First-principles data

Within r²SCAN+U, Li2FeSiO4 in P21/c is found to have a C44 of 50.3 GPa, a C55 of 51.9 GPa, a C66 of 44.0 GPa, a C15 of 26.3 GPa, a C25 of 10.0 GPa and a C35 of 26.2 GPa.